triclinic CaAg2F6 (P-1, triclinic); r²SCAN+rVV10; average spin moment per Ag atom including induced moments 1 μB
cubic Zr3PS3 (I4132, cubic); DFT-r2SCAN; elastic tensor component C11 210 GPa; elastic tensor component C12 23.3 GPa; elastic tensor component C44 44.4 GPa
Hf4Fe5Al (P4/mmm); DFT-r2SCAN; average Bader volume per Hf atom 14.1 Å3; average Bader volume per Fe atom 17.2 Å3; average Bader volume per Al atom 7.8 Å3
tetragonal K3Cu2CoF9 (P4/mmm, tetragonal); r²SCAN+U; F 2p orbital occupancy per atom 5.8; occupied F 2p band center relative to the valence band maximum -3.79 eV
orthorhombic La5YAl6 (Immm, orthorhombic); DFT-r2SCAN; Drude plasma energy ħΩ_p 2.79 eV; Fermi velocity v_F (rms) 5.13 ×10⁵ m/s; ρλ 35.9 ×10⁻¹⁶ Ω m²; lowest plasma frequency ω_p 2.61 eV; ħω_p (max) 3.04 eV; product of resistivity and electron mean free path along the most favourable axis 30.7 ×10⁻¹⁶ Ω m²
tetragonal LaZn3Al (I4mm, tetragonal); DFT-r2SCAN; cell volume per atom 19.7 Å^3/atom
Ca3Au9Ga2 (Pnnm); DFT-r2SCAN; Au 5d orbital occupancy per atom 9.7; normalized first moment of the occupied Au 5d projected density of states about E_F -4.67 eV; Ga 4s orbital occupancy per atom 1.4; normalized first moment of the occupied Ga 4s projected density of states about E_F -6.85 eV; Ga 4p orbital occupancy per atom 2.8; normalized first moment of the occupied Ga 4p projected density of states about E_F -3.28 eV
tetragonal TiNbMoZn (P4mm, tetragonal); DFT-r2SCAN; Drude plasma energy ħΩ_p 4.14 eV; Fermi velocity v_F (rms) 3.52 ×10⁵ m/s; ρλ 11.2 ×10⁻¹⁶ Ω m²; lowest plasma frequency ω_p 3.95 eV; ħω_p (max) 4.23 eV; product of resistivity and electron mean free path along the most favourable axis 10.7 ×10⁻¹⁶ Ω m²
BiU3N4 (P4/mmm); DFT-r2SCAN; average Bader volume per Bi atom 35.6 Å3; average Bader volume per U atom 17.7 Å3; average Bader volume per N atom 11.8 Å3
tetragonal Zr2Ru5B2Sb (P4/mbm, tetragonal), Sb-121 Mossbauer data; DFT-r2SCAN; isomeric shift of Sb referred to InSb 3.67 mm/s; Mössbauer quadrupole coupling of antimony -6.77 mm/s; V_zz(Sb) 15.4 ×10²¹ V/m²; Sb quadrupolar asymmetry parameter η_Q 0.00
cubic Li3Sb (Fm-3m, cubic); DFT-r2SCAN; B_0 34 GPa
orthorhombic BaCa4Rh2 (Ima2, orthorhombic); DFT-r2SCAN; barium 5d density of states at the Fermi energy per eV per barium atom 0.81; calcium 3d density of states at the Fermi energy per eV per calcium atom 0.36; rhodium 4d density of states at the Fermi energy per eV per rhodium atom 0.21
triclinic C24H26Co (P-1, triclinic); r²SCAN+rVV10; conduction-band effective mass 6.10 mₑ
monoclinic RbKAgF6 (Cm, monoclinic); DFT-r2SCAN; Rb 4p orbital occupancy per atom 6.0; occupied Rb 4p band center relative to the valence band maximum -7.43 eV; K 3p orbital occupancy per atom 6.0; occupied K 3p band center relative to the valence band maximum -10.48 eV; Ag 4d orbital occupancy per atom 8.6; occupied Ag 4d band center relative to the valence band maximum -4.90 eV
brownmillerite (Ca2FeAlO5); r²SCAN+U; electron effective mass along c 13 mₑ; electron effective mass along the b axis 30 mₑ
TiCrAs (Pnma); DFT-r2SCAN; average Bader volume per Ti atom 11.2 Å3; average Bader volume per Cr atom 12.5 Å3; average Bader volume per As atom 21.1 Å3
monoclinic Ag3TeSe2 (C2/m, monoclinic); r²SCAN+rVV10; color coordinate L* 61; CIELAB red-green coordinate a* 2; color parameter b* -3; metric chroma C*_ab 4
rhombohedral Mg2Pd3Sn (R-3m, rhombohedral); DFT-r2SCAN; N(E_F) 0.20 per eV per atom
monoclinic La4PdPTe2 (P2/m, monoclinic); r²SCAN+rVV10; B_0 63 GPa
Ag3Zn4 (P63/m); DFT-r2SCAN; formation energy per atom -0.03 eV/atom
tetragonal LiAcNH (P4/nmm, tetragonal); DFT-r2SCAN; r2SCAN band gap before spin-orbit correction 0.84 eV
Ca3Ni6Sn5 (Immm); DFT-r2SCAN; B_0 82 GPa
monoclinic KBN2H6 (P21, monoclinic); r²SCAN+rVV10; hole mass along the b-axis 4.9 mₑ; m_h* (2° from a) 5.6 mₑ; hole effective mass at 2° from the normal to the ab plane 9.9 mₑ
tetragonal Mg4Cu3 (I4/mmm, tetragonal); DFT-r2SCAN; formation energy per atom -0.04 eV/atom